{"formula": "ordered Sn₀.₅Ge₀.₅", "sg": "#51", "case": "pressure: 4 GPa", "xc": "WC", "volume [Å^3/atom]": 27.4}
{"formula": "Na₄HCl₂Br", "sg": "#10", "xc": "PET-OMAD-S+D3(BJ) (machine-learned potential)", "volume [Å^3/atom]": 20.7}